First-principles data

- Pca2₁ ZrO₂ with Ba on 3.12% and W on 3.12% of the cation sites, σ = 0, single SQS configuration, Zr₃₀BaWO₆₄: r2SCAN+rVV10 mean Bader charge of Ba 1.54 e, mean Bader charge of Zr 2.69 e, mean Bader charge of W 3.13 e, mean Bader charge of O -1.33 e
- Ba-substituted Pbca Hf₀.₇₅Zr₀.₂₅O₂ (antipolar orthorhombic), Ba/(all cations) = 6.25%, compensating O vacancy site fraction = 3.12%, σ = 0, single SQS configuration, Hf₂₃Zr₇Ba₂O₆₂: r2SCAN+rVV10 mean Bader charge of Ba 1.54 e, mean Bader charge of Hf 2.72 e, mean Bader charge of Zr 2.67 e, mean Bader charge of O -1.36 e